Simulation summary

Task: estimate the r2SCAN result for TiInN2 (P4/mmm).
Answer: density of states at the Fermi energy 0.438 states/eV per atom, average Fermi velocity 4.282 10⁵ m/s, Hill shear modulus 114.2 GPa, Young's modulus E in the Hill approximation 292.4 GPa, C11 423.5 GPa and C12 122.6 GPa

Task: estimate the PBEsol result for rock-salt ScSb (cell parameters taken from ScBi).
Answer: density of states at the Fermi energy 0.177 states/eV per atom and average Fermi velocity 6.432 10⁵ m/s

Q: What does PBEsol give for Ru3PtRh2 (P3m1) (-1% biaxial strain in the (0001) plane)?
A: The density of states at the Fermi energy is 1.161 states/eV per atom.

Q: What does r²SCAN+SOC give for rhombohedral Ga2SbBi (R3m)?
A: The density of states at the Fermi energy is 0.033 states/eV per atom.

Q: What does PBE+D3 give for Ag5As (R32) (-0.8% biaxial strain in the (0001) plane)?
A: The density of states at the Fermi energy is 0.284 states/eV per atom.

Q: What does PBE give for 6R-CaGe2 (R-3m)?
A: The density of states at the Fermi energy is 0.126 states/eV per atom.

Q: What does LAK give for tetragonal RuNiAl2 (P4/mmm)?
A: The density of states at the Fermi energy is 0.352 states/eV per atom and the average Fermi velocity is 5.199 10⁵ m/s.

Q: What does LDA give for orthorhombic WTiO4 (Cmmm) (ε = +2.25% along [001], all other strain components zero)?
A: The density of states at the Fermi energy is 0.579 states/eV per atom and the σ_uniaxial (tensile > 0) is 9.114 GPa.

Q: What does r²SCAN+D3(BJ) give for tetragonal SnCuO2 (P4mm) (remark: doubtful: it relaxed to a cell whose proportions differ from the given one's by over 8%)?
A: The density of states at the Fermi energy is 0.224 states/eV per atom and the average Fermi velocity is 5.335 10⁵ m/s.

Task: estimate the revTPSS result for hexagonal ordered MoGe0.5Sn0.5 (P-6m2) (under 4 GPa pressure) (remark: doubtful).
Answer: density of states at the Fermi energy 0.830 states/eV per atom and average Fermi velocity 2.533 10⁵ m/s

Task: estimate the revTPSS result for orthorhombic TiMo (Cmmm) (under 16 GPa pressure).
Answer: density of states at the Fermi energy 1.049 states/eV per atom and average Fermi velocity 4.918 10⁵ m/s

Q: What does PBE give for Ge3Sn3Si2 (Cm) (at 4.5 GPa)?
A: The density of states at the Fermi energy is 0.029 states/eV per atom.

Q: What does LAK give for delta-TaN (Fm-3m)?
A: The density of states at the Fermi energy is 0.361 states/eV per atom and the average Fermi velocity is 10.55 10⁵ m/s.

Task: estimate the PBE result for Pt4SiGe3 (R3) (on the lattice of Ni4SiGe3).
Answer: density of states at the Fermi energy 0.249 states/eV per atom

Q: What does LDA give for TiZrGe2 (P-6m2)?
A: The density of states at the Fermi energy is 0.918 states/eV per atom and the average Fermi velocity is 3.491 10⁵ m/s.

Q: What does TPSS give for hcp Al (P6_3/mmc)?
A: The density of states at the Fermi energy is 0.421 states/eV per atom.